- Fe$_{2}$TbB$_{2}$ in I4/mmm: r2SCAN meta-GGA (remark: doubtful: it relaxed to a cell whose proportions differ from the given one's by over 8%) average volume per atom 11.7 Å³ per atom
- W$_{2}$Zr$_{3}$ in I4/mmm: revTPSS DOS within ~0.2 eV of E$_{F}$ 1.483 states/eV per atom
- PtMoHf$_{2}$ in Fm-3m: SevenNet-l3i5 (machine-learned potential) average volume per atom 18.1 Å³ per atom
- TaLaCa$_{2}$O$_{6}$ in C2/m, sheared by +2.25% between the [100] and [010] axes: OFR2 calculated lowest direct bandgap 3.673 eV
- Fe$_{2}$TaZr in P4/mmm: SevenNet-0 (machine-learned potential) average volume per atom 15.3 Å³ per atom
- WSeCl$_{4}$ in P-1, cell parameters taken from WSCl$_{4}$: PET-OMAD-S+D3(BJ) (machine-learned potential) (remark: without LO-TO splitting) highest phonon wavenumber at q = 0 (without LO–TO splitting) 388 cm-1
- Ge$_{3}$S$_{3}$SeTe$_{2}$ in P31m: vdW-DF3-opt1 average volume per atom 22.4 Å³ per atom
- NbTa$_{5}$As$_{2}$P$_{4}$ in P1: PET-MAD-S 1.6 (machine-learned potential) transverse sound velocity v$_{t}$ of the polycrystalline aggregate 3.080 km/s, Debye temperature from elastic constants 401.6 K
- K$_{4}$SSe in P4/mmm: GGA-PBEsol (remark: doubtful) harmonic mean of the directional hole effective masses 2.821 m_0
- InScGaN$_{3}$ in P2/m: r2SCAN meta-GGA electron band mass 0.22 m_0
- VCa$_{5}$O$_{6}$ in C2/m: MACE-MPA-0 (machine-learned potential) (remark: not the ground state) average volume per atom 13.5 Å³ per atom
- SnV$_{4}$Zr$_{4}$Ge$_{3}$ in I4mm: GGA-PBEsol DOS within ~0.4 eV of E$_{F}$ 0.542 states/eV per atom, VRH shear modulus G 58.30 GPa, aggregate Young's modulus Y (VRH) 155.2 GPa, max. Γ phonon freq. (computed cell) 306.6 cm-1, mixing energy relative to ZrVSn and ZrVGe in the P4/nmm structure 20.30 meV/atom, ν$_{H}$ 0.331
- W2Nb in Cmcm: PBEsol+DMFT maximum dynamically screened moment of a d shell in the paramagnetic state 0.040 Bohr magnetons, largest instantaneous d-shell magnetic moment 1.704 Bohr magnetons, effective mass enhancement 1.026
- Zn5Se4Te in R3m: PBEsol+D3(BJ)+U calculated lowest direct bandgap 0.563 eV
- Cu$_{2}$AgIr in P4/mmm, 10 GPa: DFT-LDA (remark: without LO-TO splitting) highest phonon wavenumber at q = 0 (without LO–TO splitting) 281 cm-1
- Ni$_{2}$CuSi in P4/mmm: GGA-PBEsol phonon-induced electrical resistivity parallel to the basal plane at 300 K 13.90 uOhm cm, ρ$_{ph}$(300 K) along c 7.825 uOhm cm, electron-phonon coupling strength λ 0.290, mean free path of electrons at 300 K 8.061 nm
- Ag9Li in P4/mmm: SOGGA average volume per atom 16.2 Å³ per atom
- BaPdAgIn in R3m: MACE-MPA-0 (machine-learned potential) VRH shear modulus G 16.74 GPa, aggregate Young's modulus Y (VRH) 43.34 GPa, elastic tensor component C$_{11}$ 78.95 GPa, elastic tensor component C$_{12}$ 38.16 GPa, elastic tensor component C$_{13}$ 14.35 GPa, elastic tensor component C$_{33}$ 46.23 GPa
- Cu2TiSnO6 in Pmm2: rSCAN (remark: not the ground state) total magnetic moment per atom 0.20 μ_B/atom
- RhIrBa in Imma: r2SCAN meta-GGA heat of formation -0.15 eV atom⁻¹
- HgNaPS$_{4}$ in I-4: r2SCAN+SOC calculated energy band gap 2.60 eV
- AgPtCa$_{6}$ in Amm2: r2SCAN+D3(BJ) average volume per atom 31.5 Å³ per atom
- Rh$_{3}$ScB$_{2}$ in P6/mmm: MS-PBEl heat of formation -0.70 eV atom⁻¹
- CaSr$_{3}$O$_{8}$ in P2: MS2 electron band mass 1.00 m_0
- SrMg2F6 in P-31m: PET-MAD-S 1.6+D3(BJ) (machine-learned potential) heat of formation -4.00 eV atom⁻¹
- ZnPt$_{4}$Ba in F-43m: MS-PBEl average volume per atom 18.7 Å³ per atom
- Re2CoGa in F-43m, on the lattice of Mn2CoGa: MS2 DOS within ~0.2 eV of E$_{F}$ 0.336 states/eV per atom, average Fermi velocity 3.743 10⁵ m/s, electron spin polarization in an energy window around E$_{F}$ 35.39 %, largest local spin magnetic moment μ$_{spin}$ 1.499 Bohr magnetons
- Ge$_{3}$Se$_{4}$O$_{2}$ in P1, -2.4% isotropic strain within the (010) plane: GGA-PBEsol E$_{strain}$ 5.542 meV/atom, mean in-plane stress (negative in compression) -1.629 GPa
- Mn$_{2}$Sr$_{2}$OTe$_{2}$F$_{2}$ in I4/mmm, uniaxially strained by -0.5% along [110]: LDA+U total magnetic moment per atom 0.00 μ_B/atom
- Ti$_{5}$TaC$_{3}$ in P31m: TPSS (remark: doubtful: it includes the strain energy of another functional's geometry) heat of formation -0.68 eV atom⁻¹
- Al$_{2}$Pd in I4/mmm: PET-OMAD-S (machine-learned potential) total-energy difference E − E_Fm-3m 13.82 meV/atom
- Mo$_{2}$AsP in Imm2: HSE06 hybrid DFT heat of formation -0.47 eV atom⁻¹